First-principles data

[r²SCAN] Y6C3I2 in C2/m: magnetic moment per atom = 0.00 μB/atom
[r²SCAN] CaPt4In6 in P-6m2: magnetic moment per atom = 0.00 μB/atom
[r²SCAN] Sc3C4 in P4/mnc: magnetic moment per atom = 0.00 μB/atom
[r2SCAN+U] Na4NpO5 in I4/m: magnetic moment per atom = 0.00 μB/atom
[r²SCAN] ordered In0.5Ga0.5N in Pna21: magnetic moment per atom = 0.00 μB/atom
[r2SCAN+rVV10] ScNiZn in Pnma: magnetic moment per atom = 0.00 μB/atom
[r²SCAN] SrPd2Al in Pnma: magnetic moment per atom = 0.00 μB/atom
[r²SCAN] W31Cd in Fm-3m: magnetic moment per atom = 0.00 μB/atom
[HSE06] Ca4IrO6 in R-3c (remark: the magnetic order is undecided): magnetic moment per atom = 0.09 μB/atom
[HSE06] GaAl2P3 in Cc: magnetic moment per atom = 0.00 μB/atom
[r2SCAN+rVV10] Sc3Mg2 in Cmcm (remark: the magnetic order is undecided): magnetic moment per atom = 0.02 μB/atom
[r²SCAN] BaTa4O6 in P4/mmm: magnetic moment per atom = 0.00 μB/atom